First-principles data

crystal & symmetry & system & functional & remark & isotropic ³¹P hyperfine coupling a [MHz] & axial ³¹P hyperfine coupling b (A∥ = a + 2b) [MHz] \\
\hline
ZB InP & - & Si-H pair (Si$_\text{In}$–H$_\text{i}$), charge +1, spin 1/2, about C3v symmetry, nucleus: P with 1 Si at 2.27 Å and 3 In at 2.60 to 2.64 Å, 4.43 Å from the atom with the most spin, mean of 3 alike & PBEsol on HSE06 geometries & this charge is never the stable one; the isotropic part lacks core polarization; in a test radical the isotropic part was over 25% off the all-electron value & 28.1 & 11.0 \\
zinc-blende GaP & F-43m & O on P's site next to Zn on Ga's site, charge -1, spin 1/2, about Cs symmetry, nucleus: P with 4 Ga at 2.35 to 2.38 Å, 2.38 Å from the atom with the most spin, mean of 2 alike & PBEsol on HSE06 geometries & this charge is never the stable one; the isotropic part lacks core polarization; in a test radical the isotropic part was over 25% off the all-electron value & 88.5 & 12.5 \\